Calculated properties

BaLaNi2O6 (P4/mmm) | SevenNet-0 (machine-learned potential) | lowest zone-center optical phonon frequency (negative if imaginary) 52.67 cm^-1
hexagonal ZrN (P63/mmc, hexagonal), -3% [1-100] uniaxial strain | DFT (r2SCAN) | lowest zone-center optical phonon frequency (negative if imaginary) 174.4 cm^-1
TiSn (P63/mmc) | DFT-PBEsol | lowest zone-center optical phonon frequency (negative if imaginary) 44.26 cm^-1
tetragonal GeSi3 (P-4m2, tetragonal), biaxially strained by +3% in the (100) plane | Tersoff (force field) | lowest zone-center optical phonon frequency (negative if imaginary) 208.0 cm^-1